{"formula": "Ga1 In3 Se2 Te2", "sg": "#5", "xc": "r2SCAN meta-GGA", "lattice constant a [Å]": 10.84, "lattice constant b [Å]": 8.560, "lattice constant c [Å]": 6.731, "density [g/cm³]": 5.607, "mean distance to the nearest neighbour [Å]": 2.712, "β of the conventional cell [°]": 128.3}
{"formula": "La1 Ni2 Si1", "sg": "#166", "xc": "r2SCAN meta-GGA", "density of states within about 0.4 eV of the Fermi level [states/eV per atom]": 0.672}